At the DFT (PBEsol) level, a trigonal lithium gallium disulfide(11-20) slab in #156 (film 3.8 angstroms in thickness) shows an electron affinity of 3.41 eV. At the r2SCAN meta-GGA level, a tetragonal silver(I) perrhenate(001) slab in #88 (film 8.5 angstroms in thickness) shows an electron affinity of 5.17 eV. At the DFT (PBE) level, the (11-20) surface of MgZnO2 in R3m (8.2 Å film) shows an electron affinity of 3.64 eV. At the HSE06 hybrid DFT level, the (10-10) surface of cinnabar (HgS) in P3221 (8.3 Å film) shows an electron affinity of 4.29 eV. According to SCAN, the (100) surface of In3As2Sb in I-4m2 (8.8 Å film) has an electron affinity of 4.04 eV. At the r2SCAN meta-GGA level, a cubic cadmium monoxide(110) slab in #216 (film 10.8 angstroms in thickness) shows an electron affinity of 5.26 eV. According to DFT (PBEsol), an orthorhombic HgCd₄Te₅(100) slab in #44 (film 4.6 angstroms in thickness) has an electron affinity of 3.50 eV. At the DFT-LDA level, a trigonal Zn₂CdMgO₄(11-20) slab in #156 (film 4.9 angstroms in thickness) shows an electron affinity of 4.50 eV.